First-principles data

Q: What does r2SCAN give for the (001) surface of CsAgTeS3 (space group P21/c) (8.2 Å film)?
A: The electron affinity is 2.7 eV.

Q: What does PBEsol give for the (001) surface of KHgSe (space group C2/m) (14.5 Å film)?
A: The electron affinity is 2.5 eV.

Q: What does MS0 give for the (100) surface of Cs2PbBrI3 (space group Immm) (8.8 Å film)?
A: The electron affinity is 3.1 eV.

Task: estimate the HSE06 result for the (110) surface of Mg2Si3O8 (space group C2/m) (14.2 Å film).
Answer: electron affinity 2.3 eV

Task: estimate the HSE06 result for a neutral sulfur antisite on the selenium site (S_Se) in a sheet of Ga4TeSeS2 (32-atom cell) (remark: doubtful).
Answer: electron affinity 3.6 eV

Q: What does HISS give for the (001) surface of scheelite-type BaMoO4 (space group I4_1/a) (12.6 Å film)?
A: The electron affinity is 2.3 eV.

Q: What does HISS give for the (001) surface of CaZnO2 (space group Pnma) (5.3 Å film)?
A: The electron affinity is 2.4 eV.

Task: estimate the HSE06 result for the (001) surface of BaAsF (space group Cmcm) (6.5 Å film) (remark: doubtful: this k-mesh is coarse for a metal).
Answer: electron affinity 2.9 eV

Q: What does PBEsol give for the (001) surface of perovskite YScO3 (8.1 Å film)?
A: The electron affinity is 2.3 eV.

Q: What does SCAN give for the (010) surface of RaAg2SnS4 (space group I222) (14.5 Å film)?
A: The electron affinity is 4.2 eV.

Q: What does PBEsol give for the (010) surface of Ta3O7F (space group Cmmm) (10.7 Å film)?
A: The electron affinity is 3.3 eV.

Task: estimate the rev-vdW-DF2 result for the (110) surface of LaCN2F (space group P21/m) (12.6 Å film).
Answer: electron affinity 2.6 eV

Task: estimate the mBEEF result for the (10-10) surface of Sr3P2 (space group P-3m1) (17.6 Å film).
Answer: electron affinity 3.4 eV

Task: estimate the vdW-DF3-opt1 result for the (001) surface of SrPtH4 (space group Immm) (14.0 Å film).
Answer: electron affinity 4.4 eV

Task: estimate the optB88-vdW result for the (010) surface of Pb4SnSe2Te3 (space group Imm2) (12.6 Å film).
Answer: electron affinity 3.5 eV

Q: What does HSEsol give for the (010) surface of Ba3Sc2Bi4 (space group C2/m) (9.9 Å film) (remark: doubtful: the k-mesh, or the interpolation on it, may be too coarse)?
A: The electron affinity is 2.9 eV.

Q: What does HSE06 give for the (100) surface of BeHg3S4 (space group I-42m) (11.2 Å film)?
A: The electron affinity is 5.3 eV.

Task: estimate the r²SCAN+D3(BJ)-ATM result for the (100) surface of ZrSnS4 (space group P2_1) (6.2 Å film).
Answer: electron affinity 5.1 eV

Q: What does PBEsol give for Al substituting for B in a sheet of BSe (1 in 32)?
A: The electron affinity is 3.1 eV.

Task: estimate the HSEsol result for the (100) surface of RbNaSe (space group P4/nmm) (12.0 Å film).
Answer: electron affinity 1.8 eV

Task: estimate the rev-vdW-DF2 result for a 2D sheet of GeI2 (space group P6_3mc) (1 layer).
Answer: electron affinity 3.6 eV

Q: What does WC give for the (001) surface of perovskite LaYO3 (8.8 Å film)?
A: The electron affinity is 1.6 eV.

Q: What does LDA give for a sheet of Sn2SSe3 (space group R-3m) (2 layers)?
A: The electron affinity is 5.6 eV.

Task: estimate the N12-SX result for a 2D sheet of ordered Sb2S0.5Te2.5 (space group C2/m) (1 layer).
Answer: electron affinity 3.9 eV

Q: What does HSE03 give for the (100) surface of ordered Mg0.4Cd0.6Te (space group C2) (5.1 Å film)?
A: The electron affinity is 3.9 eV.

Q: What does HSE06 give for a 2D sheet of ordered Zr0.5Ti0.5I2?
A: The electron affinity is 3.7 eV.

Q: What does r2SCAN give for a 2D sheet of HfSSe (space group C2/c) (2 layers)?
A: The electron affinity is 5.0 eV.

Task: estimate the r2SCAN result for the (100) surface of UO3 (space group P212121) (5.2 Å film).
Answer: electron affinity 5.7 eV

Q: What does HSEsol give for a 2D sheet of InClBr2 (space group C2) (2 layers)?
A: The electron affinity is 4.1 eV.

Task: estimate the HSE12s result for a 2D sheet of MgB2F8 (space group C2/m) (1 layer).
Answer: electron affinity 1.8 eV

Task: estimate the r2SCAN result for the (10-10) surface of BaTlSb (space group P6_3mc) (12.6 Å film).
Answer: electron affinity 2.8 eV

Task: estimate the LDA result for the (001) surface of KNO2 (space group P2_1/c) (6.7 Å film).
Answer: electron affinity 2.6 eV